Compound, Case, Theory, Remark, Result
In2O3 in the amorphous phase, "In atom (bonded to 6 O; 3.09 Å from the defect) at interstitial H (charge -1; as a hydroxyl; nearest metals In at 2.3 Å, In at 2.7 Å, In at 2.7 Å, In at 2.8 Å and In at 3.1 Å)", LAK on r2SCAN geometries, "such values missed their lab check, which had only other elements; a learned potential made the glass; it may ionize in a larger cell; metals trap two of the electrons, and in HSE06 such forms are almost never as stable as charge +1; includes a lasting rearrangement of the glass", QCC C_Q for In-115 -317 MHz
bare a-Al2O3, "surface Al atom (bonded to 3 O, and to Cl of the adsorbate; 0.1 Å below the adsorbate-free surface's top heavy atom) beside reacted BCl3 (split into BCl2 (on Al and O) and Cl (on Al)), surface coverage 0.90 nm⁻²", r2SCAN on r2SCAN+rVV10 geometries, "one small patch, and a learned potential made the glass; other products may be lower", "Al Bader charge (ground state) 2.46 e; Bader charge on core-ionised Al, counting the hole's positive charge 2.87 e"
amorphous InGaZnO_x (In/Ga/Zn molar ratio 1/1/4), "Zn atom (bonded to 4 O; 3.71 Å from the defect) at an O vacancy with one H 3.6 Å away (charge -1; as H on metal; the missing O was bonded to 2 In and 2 Zn; the metals nearest to the vacant site are In at 1.8 Å, In at 2.1 Å, Zn at 2.3 Å, Zn at 2.4 Å and In at 3.5 Å)", LAK on r2SCAN geometries, "such values missed their lab check; a learned potential made the glass; it may ionize in a larger cell; metals trap two of the electrons, and in HSE06 such forms are almost never as stable as charge +1", C_Q(⁶⁷Zn) 28.1 MHz
"Nb(110) slab, initially bare, with F surface coverage of 19.6 atoms per square nanometre", "reaction 1/2 F2(g) → F(surface), in-plane supercell area: 0.92 nm2", r2SCAN+rVV10, "this method missed its lab check; a rebuilt layer, which a real surface needn't reach", "avg. reaction energy, zero to current coverage -4.66 eV; coverage-averaged reaction energy, 13.0 nm⁻² → this coverage -3.70 eV"